Simulation summary

| Compound | Case | Functional | Remark | Result |
|---|---|---|---|---|
| amorphous indium-gallium oxide (1:2 In:Ga) | Ga atom (neighbours O at 1.80, 1.85 and 1.90 Å; H at 1.66 Å; nearest metal Ga at 3.07 Å; 1.66 Å from the defect) at an O vacancy holding one H (charge +1; as H on metal; the missing O was bonded to 1 In and 2 Ga; nearest metals Ga at 1.7 Å, In at 2.2 Å, Ga at 2.4 Å, In at 3.2 Å and Ga at 3.6 Å) | LAK on r2SCAN geometries | such values missed their lab check; a learned potential made the glass | ⁷¹Ga quadrupolar coupling constant C_Q -18.5 MHz; quadrupolar asymmetry parameter ηQ 0.73 |
| amorphous InGaZnO_x (In/Ga/Zn molar ratio 1/1/2) | Ga atom (bonded to 4 O; 3.70 Å from the defect) at an O vacancy (charge +2; the missing O was bonded to 2 In and 1 Ga; nearest metals In at 2.3 Å, In at 2.3 Å, Ga at 3.2 Å, Ga at 3.3 Å and Ga at 3.3 Å) | HSE06 on r2SCAN geometries | such values missed their lab check; a learned potential made the glass; includes a lasting rearrangement of the glass | ⁷¹Ga quadrupolar coupling constant C_Q 8.8 MHz |